Computed values

* KBa4Sb3O (I4/mcm, No. 140): r²SCAN theoretical density 4.87 g/cm³, energy relative to the most stable decomposition products -45 meV atom⁻¹, cohesion energy 3.73 eV atom⁻¹
* La3NiPd (C2/m): r2SCAN+rVV10 theoretical density 7.26 g/cm³, energy relative to the most stable decomposition products 33 meV atom⁻¹, cohesion energy 4.82 eV atom⁻¹, total density of states (TDOS) at E_F 0.79 per eV per atom
* MgHfBr6 (R3, No. 146): r2SCAN+U theoretical density 4.46 g/cm³, energy relative to the most stable decomposition products -12 meV atom⁻¹
* Cu2AsS3 (Cmc21): r²SCAN theoretical density 4.19 g/cm³, energy relative to the most stable decomposition products 72 meV atom⁻¹, cohesion energy 3.49 eV atom⁻¹, total density of states (TDOS) at E_F 0.56 per eV per atom
* ordered CdSe0.2S0.8 (Cmc2_1, No. 36): r2SCAN+rVV10 theoretical density 4.98 g/cm³, energy relative to the most stable decomposition products 2 meV atom⁻¹, cohesion energy 2.94 eV atom⁻¹
* Hf3InC2 MAX phase: r²SCAN theoretical density 11.74 g/cm³, energy relative to the most stable decomposition products -9 meV atom⁻¹, cohesion energy 7.05 eV atom⁻¹, total density of states (TDOS) at E_F 0.23 per eV per atom
* Cu4TiTe4 (P-43m, No. 215): r²SCAN theoretical density 6.30 g/cm³, energy relative to the most stable decomposition products 13 meV atom⁻¹, cohesion energy 3.60 eV atom⁻¹
* Sm2PdGa3 (Cm, No. 8): r²SCAN theoretical density 8.23 g/cm³, energy relative to the most stable decomposition products 31 meV atom⁻¹, total density of states (TDOS) at E_F 0.46 per eV per atom